Computed values

MgFe2Ni3Sb3 in I-4m2; DFT-r2SCAN; formation energy -0.20 eV/atom